Simulation summary

Within binary-encounter-Bethe (BEB) theory on Hartree-Fock orbitals with an ωB97M-V threshold, gaseous HtBu-amd (name: N,N'-di-tert-butylacetamidine) is found to have a peak total electron-impact ionization cross section of 29.9 Å².
An O atom (bonded to 2 In, 1 Ga and 1 Zn at 1.91 to 2.30 Å) in amorphous In-Ga-Zn-O (In:Ga:Zn = 1:1:4) (quenched, defect-free, sample ID 4) was studied in LAK on r2SCAN geometries (remark: such values missed their lab check; a learned potential made the glass; the sign means little, as η is near 1), where its quadrupole coupling C_Q of ¹⁷O equals -2.59 MHz.
An O atom (of a hydroxyl; neighbours In at 2.14 Å (which has 6 O), In at 2.17 Å (6 O), In at 2.20 Å (5 O); H at 1.044 Å; 1.04 Å from the defect) at interstitial H (charge +1; as a hydroxyl; nearest metals In at 2.5 Å, In at 2.6 Å, In at 2.7 Å, In at 2.7 Å and In at 2.7 Å) in glassy In₂O₃ was studied in LAK with a full core hole on r2SCAN geometries (remark: such values missed their lab check; a learned potential made the glass), where its shift of the onset of the O K-edge absorption (relative to the same atom without the defect) equals 1.52 eV and its shift of the centroid of the O K-edge absorption (relative to the same atom without the defect) equals 1.86 eV.
a free pair of neutral chromium and tantalum atoms (lowest unrestricted SCF solution located) was studied in scalar-relativistic r2SCAN, where its expectation value of S² (0.7 Å apart) equals 0.75, its expectation value of S² (0.8 Å apart) equals 0.75, its expectation value of S² (0.9 Å apart) equals 0.75, its expectation value of S² (1 Å apart) equals 0.75, its expectation value of S² (1.1 Å apart) equals 0.75 and its expectation value of S² (1.2 Å apart) equals 0.75.
Within scalar-relativistic r2SCAN, a free pair of neutral tellurium and hafnium atoms (lowest of the calculated electronic states) is found to have an energy of the next electron configuration found above the lowest (0.4 Å apart) of 0.08 eV, an energy of the next electron configuration found above the lowest (0.5 Å apart) of 0.28 eV, an energy of the next electron configuration found above the lowest (1 Å apart) of 0.33 eV, an energy of the next electron configuration found above the lowest (1.1 Å apart) of 0.38 eV, an energy of the next electron configuration found above the lowest (1.2 Å apart) of 0.05 eV and an energy of the next electron configuration found above the lowest (1.3 Å apart) of 0.76 eV.
Within PBEsol, wurtzite GaN with Lu on 8.33% of the cation sites ((0001) film at +3% biaxial strain, one quasi-random Ga44Lu4N48 cell) (remark: not checked against measurements) is found to have a lattice constant a of 3.322 Å and a lattice constant c of 5.115 Å.
The point defect Fe_Ga in monoclinic gallium sesquioxide (6-fold O-coordinated Ga site, mean distance 2.00 Å, total magnetic moment 5 μB for q = 0 and 4 μB for q = -1) was studied in DD-r2SCAN (remark: the host also self-traps holes; this level is far from its measurements; such values missed their lab check), where its emission width at 0 K (hole capture at charge -1) equals 0.59 eV.
Within ωB97M-V//ωB97X-D3(BJ), gaseous VO(OiPr)2⁻ (triplet, anion of: diisopropoxooxovanadium) (remark: the singlet is spin-contaminated, so the true gap may differ much) is found to have an electronic energy of the singlet relative to the triplet of 0.16 eV.
Within PBE0-D3(BJ)//ωB97X-D3(BJ), the gas-phase ion-pair formation e⁻ + Ge(NMe2)4 → Ge(NMe2)3⁺ + NMe2⁻ + e⁻ (remark: not checked against measurements) is found to have a thermochemical threshold energy at 0 K of 8.15 eV.
a free-standing (111) film of 5 cation layers cut from polar orthorhombic (Pca21) HfO2 (polar axis c, with 3 NH3 taken up on each face per 45 Å² cell) was studied in r2SCAN on r2SCAN+rVV10 geometries (remark: not checked against measurements; includes the effect of the field from its faces' net charge), where its excess energy per surface area (mean of both faces, relative to the crystal and free NH3 at 0 K) equals 0.488 J/m², its energy relative to the bulk monoclinic (P21/c) phase and free NH3 at 0 K equals 198.5 meV per cation and its energy change from the bare film (per NH3 taken up, negative if favorable) equals -0.947 eV.
the gas-phase reaction [GaCl2(NEtMe)]2 → 2 GaCl2(NEtMe) was studied in PBE0-D3(BJ) (remark: not checked against measurements), where its dissociation enthalpy at 298 K equals 236.2 kJ/mol and its reaction entropy at 298 K and 1 bar equals 242 J/(mol K).
The reaction O-H* + HfI4 → O-HfI3* + HI on amorphous Al₂O₃ film surface with an areal OH density of 7.2/nm² (1.11 nm² supercell, gas pressure 10 Pa) was studied in transition-state theory on HSE06-D3(BJ)//r2SCAN+rVV10 (remark: r2SCAN+rVV10 missed its lab check on sticking probabilities; a higher saddle may lie on the way; a lower path may exist; one patch of a glass that a learned potential made; other bonds change too; the slab has a lower form), where its log10 of the reverse rate constant in s⁻¹ (250 °C) equals 11.8 and its log10 of the reaction probability per collision (250 °C) equals 0.0.